Simulation summary

Cs2CaI2Cl2 (I4/mmm, no. 139) by LAK (remark: doubtful: it includes the strain energy of another functional's geometry) → E_mix (ref. Cs2CaI4 and Cs2CaCl4, both I4/mmm) 91.89 meV/atom
Cs2CaICl3 (Immm, no. 71) by DFT-PBEsol (remark: doubtful: the cell and its end members may not have kept one structure) → E_mix (ref. Cs2CaI4 and Cs2CaCl4, both I4/mmm) 56.53 meV/atom